## AlN(10-10) with 1 ML of NH2 on Al and 1 ML of H on N (1 ML = one per top-layer atom of that element), N atom (in CH6AlN2; bonded to 2 H and N; accepting an H bond from N) of the adsorbed product of the step N-AlMe2* + N2H4 → N-AlMe(NHNH2)* + CH4 (earlier: AlMe3 monomer binds at N-H and loses Me as CH4), adsorbate coverage of 1.08 per nm²
r2SCAN ΔSCF on r2SCAN+rVV10 geometries results
remark: not checked against measurements; the product may have lower forms
N 1s CLS vs. the N site with 2 H and one N as bonded neighbors in gas-phase N2H4: -1.84 eV
N 1s chemical shift in the initial-state approximation, referenced to nitrogen bonded to 2 H and one N in the free N2H4 molecule: -0.20 eV
relaxation contribution to the N 1s chemical shift, referenced to nitrogen bonded to 2 H and one N in the free N2H4 molecule: -1.64 eV

## β-Si3N4 (10-10) surface without adsorbates, N atom (bonded to 2 H and C, and to Si of the surface) of intact adsorbed aniline, adsorbate coverage of 0.76 per nm²
PBEsol ΔSCF on r2SCAN+rVV10 geometries results
remark: not checked against measurements; at best metastable, as a reacted form is lower; a bond of the surface opens
N 1s core-level shift (CLS) referenced to N bonded to 2 H and C in a free aniline molecule: 3.20 eV

## dried amorphous SiO2, with strained, exposed Si and 1.4 free OH per nm², N atom (in C9H17N2Zr; bonded to 2 C and Zr; N-C 1.44 to 1.45 Å, N-Zr 2.05 Å) of reacted ZrCp(NMe2)3 (split into C9H17N2Zr (on O) and C2H6N (on Si)), coverage 0.69 per nm²
PBEsol ΔSCF on r2SCAN+rVV10 geometries results
remark: not checked against measurements; one small patch, and a learned potential made the glass; the surface is metastable, as it has a lower form; other products may be lower
N 1s CLS relative to gas-phase ZrCp(NMe2)3 reference (N bonded to 2 C and Zr, mean over 3 atoms): 0.09 eV

## gallium nitride, Sc_Ga-B_Ga pair, charge 0, atom: N with 1 B at 1.61 Å, 2 Ga at 1.98 Å and 1 Sc at 2.10 Å, 1.6 Å from the defect
r2SCAN ΔSCF results
remark: such values missed their lab check
binding-energy shift of the N 1s photoemission peak from its position in the defect-free material: -0.25 eV
initial-state contribution to the N 1s core-level shift relative to the perfect crystal: -0.36 eV
final-state term of the N 1s CLS (referenced to the defect-free bulk): 0.11 eV